Computed values

formula; space group; system; functional; remark; result; experiment
monoclinic CsOH·3H2O; P21/c; vacant Cs site (Va_Cs); hybrid DFT (HSE06); further charges may be stable; "acceptor ionization energy (0/1−) 1.12 eV; E_CBM - E(0/1−) 5.39 eV"; -
monoclinic bismuth indium sulfide Bi3In5S12; C2/m; vacant In site (Va_In), on the 2c site with fractional coordinates (0, 0, 0.5); r2SCAN with HSE06 band edges; further charges may be stable; "E(1+/3−) - E_VBM 0.78 eV; E_CBM - E(1+/3−) 1.31 eV"; -
monoclinic Zn3TeS2; Cc; interstitial H atom (H_i); r2SCAN with HSE06 band edges; -; "E(1+/1−) - E_VBM 1.48 eV; E_CBM - E(1+/1−) 1.10 eV"; -
Hf3SiO8; I-42m; interstitial H; hybrid DFT (HSE06); -; "E(1+/1−) - E_VBM 4.25 eV; E_CBM - E(1+/1−) 2.07 eV"; -
trigonal BaGeTeO6; P312; substitutional Al on the Ge site (Al_Ge); hybrid DFT (HSE06); further charges may be stable; "E(1+/0) - E_VBM 0.55 eV; donor ionization energy (1+/0) 4.47 eV; acceptor ionization energy (0/1−) 1.26 eV; E_CBM - E(0/1−) 3.77 eV"; -
monoclinic Ga2BaGe2O8; P21/c; substitutional Mg on the Ga site (Mg_Ga), site multiplicity 4, Wyckoff letter e, coordinates 0.43 0.08 0.73; r2SCAN with HSE06 band edges; further charges may be stable; "acceptor ionization energy (0/1−) 2.06 eV; E_CBM - E(0/1−) 3.26 eV"; -
Ag3BiO3; I41; Sr on Ag's site, site 8b at 0.03 0.59 0.12; r2SCAN with HSE06 band edges; further charges may be stable; "E(1+/1−) - E_VBM 2.06 eV; E_CBM - E(1+/1−) 0.56 eV"; -
alpha-quartz SiO2; P3221; B on Si's site next to Ga on Si's site; PBE0; the host may rearrange around B_Si–Ga_Si(0); acceptor ionization energy (0/1−) 2.36 eV; -
monoclinic Al2Ge2O7; C2/c; substitutional F on the O site (F_O), site multiplicity 4, Wyckoff letter e, coordinates 0 0.67 0.25; hybrid DFT (HSE06); -; "E(1+/1−) - E_VBM 3.91 eV; E_CBM - E(1+/1−) 1.71 eV"; -
monoclinic ZrO2; P21/c; La on Zr's site next to La on Zr's site; DFT (r2SCAN); "the host may rearrange around La_Zr–La_Zr(+2); the host may rearrange around La_Zr–La_Zr(0)"; E(2+/0) - E_VBM -0.35 eV; -
triclinic Ga2Zn3CdAg2S8; P1; substitutional Li on the Zn site (Li_Zn), Wyck. 1a, frac. coords. 0.49 0.83 0.76; hybrid DFT (HSE06); -; "E(1+/0) - E_VBM 0.08 eV; donor ionization energy (1+/0) 2.58 eV; acceptor ionization energy (0/1−) 0.13 eV; E_CBM - E(0/1−) 2.53 eV"; -
trigonal zinc sulfide; P3m1; substitutional Cu on the Zn site (Cu_Zn), 1b site (1/3, 2/3, 0.75); hybrid DFT (HSE06); -; "acceptor ionization energy (0/1−) 1.09 eV; E_CBM - E(0/1−) 2.29 eV"; ZnS (phase not stated): defect level above the valence band = 1.15 eV (for Cu, singly charged activator (acceptor), optical), defect level above the valence band = 1250 meV (for Cu, acceptor)
monoclinic HZO; Pc; W-Y pair (W_Hf–Y_Zr), long-range-ordered alloy; DFT (r2SCAN); some electrons of W_Hf–Y_Zr(-4) may be the host's own; E(3−/4−) - E_VBM 4.33 eV; -
Ag25Bi3O18; P-3; interstitial H; r2SCAN with HSE06 band edges; further charges may be stable; "E(1+/1−) - E_VBM 0.99 eV; E_CBM - E(1+/1−) 0.11 eV"; -
KTP-type KSnO5P; -; substitutional N on the O site (N_O), Wyck. 4a, frac. coords. 0.01 0.49 0.42; hybrid DFT (HSE06); -; "E(2+/1+) - E_VBM 1.10 eV; E_CBM - E(2+/1+) 4.08 eV; E(1+/0) - E_VBM 1.66 eV; donor ionization energy (1+/0) 3.52 eV; acceptor ionization energy (0/1−) 2.58 eV; E_CBM - E(0/1−) 2.60 eV"; -
monoclinic barium silver scandium selenide BaAgScSe3; P21/m; substitutional K on the Ba site (K_Ba); hybrid DFT (HSE06); -; "acceptor ionization energy (0/1−) 0.03 eV; E_CBM - E(0/1−) 1.39 eV"; -
α-quartz GeO2; P3121; Hf on Ge's site next to Y on Ge's site; hybrid DFT (HSE06); "Hf_Ge–Y_Ge(0) is lower with its parts further apart; the host may rearrange around Hf_Ge–Y_Ge(+1); a lower state of Hf_Ge–Y_Ge(+1) may be missing"; "E(1+/0) - E_VBM 1.30 eV; donor ionization energy (1+/0) 4.17 eV"; -
monoclinic Hg2AsO4F; C2/c; substitutional Mo on the As site (Mo_As); hybrid DFT (HSE06); -; "E(1+/0) - E_VBM 2.18 eV; donor ionization energy (1+/0) 0.03 eV"; -
scheelite lutetium niobate; -; substitutional F on the O site (F_O); hybrid DFT (HSE06); -; "E(1+/0) - E_VBM 4.01 eV; donor ionization energy (1+/0) 1.35 eV"; -
LiGeBO4; I-4; Ge vacancy; hybrid DFT (HSE06); -; "E(1+/0) - E_VBM 2.13 eV; donor ionization energy (1+/0) 4.65 eV; acceptor ionization energy (0/1−) 3.57 eV; E_CBM - E(0/1−) 3.21 eV; E(1−/3−) - E_VBM 3.69 eV; E_CBM - E(1−/3−) 3.09 eV"; -
monoclinic lithium hafnate; C2/c; substitutional Nd on the Li site (Nd_Li), site multiplicity 4, Wyckoff letter e, coordinates 0 0.24 0.25; r2SCAN with HSE06 band edges; 4f levels left out; "E(1−/2−) - E_VBM 5.67 eV; E_CBM - E(1−/2−) 0.35 eV; E(2−/3−) - E_VBM 5.93 eV; E_CBM - E(2−/3−) 0.08 eV"; -
BaLa2O4; Fd-3m; interstitial La; hybrid DFT (HSE06); -; "E(3+/2+) - E_VBM 4.14 eV; E_CBM - E(3+/2+) 0.69 eV"; -
tetragonal calcium zirconium vanadium oxide CaZrV2O8; I-4m2; substitutional Ho on the Ca site (Ho_Ca); r2SCAN with HSE06 band edges; "further charges may be stable; 4f levels left out"; "E(1+/0) - E_VBM 3.51 eV; donor ionization energy (1+/0) 0.47 eV"; -
rhombohedral Ga4CdAs4Se; R3m; substitutional C on the As site (C_As), Wyck. 3a, frac. coords. 0 0 0.85; DD-RSH-CAM; -; "acceptor ionization energy (0/1−) 0.04 eV; E_CBM - E(0/1−) 1.26 eV"; -
wurtzite gallium nitride; P63mc; B-N pair (B_Ga–N_i); hybrid DFT (HSE06); -; "acceptor ionization energy (0/1−) 2.48 eV; E_CBM - E(0/1−) 0.71 eV"; -
BaLa2In2O7; P42/mnm; F on O's site, site 8j at 0.31 0.31 0.29; r2SCAN with HSE06 band edges; -; "E(1+/1−) - E_VBM 3.32 eV; E_CBM - E(1+/1−) 0.76 eV"; -
trigonal silver scandium sulfide AgScS2; P-3m1; Ag self-interstitial (Ag_i); DD-RSH-CAM; -; "E(1+/0) - E_VBM 2.20 eV; donor ionization energy (1+/0) 0.01 eV"; -
zinc-blende gallium antimonide; F-43m; substitutional Mg on the Ga site (Mg_Ga); hybrid DFT (HSE06); -; "acceptor ionization energy (0/1−) 0.02 eV; E_CBM - E(0/1−) 0.86 eV"; -
YAG (YAG); Ia-3d; substitutional Mo on the Y site (Mo_Y); DD-RSH-CAM; -; "acceptor ionization energy (0/1−) 6.48 eV; E_CBM - E(0/1−) 1.67 eV"; -
hexagonal zirconium disulfide; P63mc; substitutional Al on the Zr site (Al_Zr); r2SCAN+rVV10 with HSE06 band edges; further charges may be stable; "E(1+/1−) - E_VBM 0.29 eV; E_CBM - E(1+/1−) 1.49 eV"; -
KZn4P3; R-3m; zinc antisite on the potassium site; r2SCAN with HSE06 band edges; -; "E(1+/1−) - E_VBM 0.78 eV; E_CBM - E(1+/1−) 0.42 eV"; -
trigonal AlSiO3; P-31m; substitutional C on the O site (C_O); r2SCAN with HSE06 band edges; -; "E(1−/2−) - E_VBM 4.91 eV; E_CBM - E(1−/2−) 1.91 eV"; -